Computed values

PdS2Cl6 (No. 2) by r2SCAN + SOC → spin-splitting energy ΔE (VB) 0.00 meV, coefficient α of the SOC-induced valence-band spin splitting 0.00 eV Å, conduction-electron spin splitting 0.00 meV, CB spin-splitting coefficient α 0.00 eV Å
AuIn5Se8 (C2) by r2SCAN+rVV10 → energy above hull (E_hull) 25 meV atom⁻¹, cohesive energy 3.34 eV atom⁻¹, mass per unit volume 5.92 g/cm3, SOC-corrected formation energy -0.581 eV atom⁻¹
BaAgGe (Pmma) by r2SCAN → mean net atomic charge of Ba from Bader analysis 1.26 e, mean net atomic charge of Ag from Bader analysis -0.53 e, mean net atomic charge of Ge from Bader analysis -0.74 e
RuPt2 (No. 139) by r2SCAN → volume-normalised absorption cross-section of a small spherical particle in water over 400–700 nm 8.2 μm²/μm³, volume-normalised absorption cross-section of a small spherical particle in water over 700–1350 nm 1.8 μm²/μm³